Calculated properties

tetragonal GeSc<sub>2</sub>Te<sub>4</sub> in #119 by PBE -> formation energy -0.81 eV per atom
tetragonal PbGeTi<sub>2</sub>O<sub>6</sub> in #123 by SevenNet-l3i5 (machine-learned potential) -> formation energy -2.12 eV per atom